Within HSE06, AlNaCs2Br3F3 (Fmm2) (remark: doubtful: it includes the strain energy of another functional's geometry) is found to have an energy of mixing from Cs2NaAlF6 and Cs2NaAlBr6 in the Fm-3m structure of 16.21 meV/atom.